We ran mBEEF on CaMgAsI (R-3m) (remark: doubtful: it includes the strain energy of another functional's geometry) and found that its formation energy is -1.39 eV per atom. We ran PET-OMat-S (machine-learned potential) on tetragonal Co5PtNi2 (I4/mmm, #139) and found that its formation energy is -0.02 eV per atom. When YNiCuSi2 (I-4m2) is calculated with LDA, the formation energy is -0.77 eV per atom. When tetragonal BeGeSb2 (I-42d, #122) is calculated with TPSS, the formation energy is 0.06 eV per atom. We ran LDA on Sn2S3Te (P3m1) (remark: doubtful: it includes the strain energy of another functional's geometry) and found that its formation energy is -0.32 eV per atom. When KNaSnF6 (P312) is calculated with SevenNet-0 (machine-learned potential), the formation energy is -2.71 eV per atom. We ran r²SCAN on tetragonal ZrTiAg (I4mm, #107) and found that its formation energy is -0.06 eV per atom. We ran optB88-vdW on rhombohedral SnGeBi2S5 (R3m, #160) and found that its formation energy is -0.52 eV per atom. We ran r2SCAN+D3(BJ)-ATM on tetragonal Y4AgAl3 (I4/mmm, #139) and found that its formation energy is -0.43 eV per atom. When Rb2YScSe2S2 (P2/m) is calculated with LDA, the formation energy is -1.83 eV per atom. When TaSn3S4Se4 (P3m1) is calculated with rVV10, the formation energy is -0.29 eV per atom. We ran PBEsol on rhombohedral CdSn4S5 (R-3m, #166) and found that its formation energy is -0.48 eV per atom.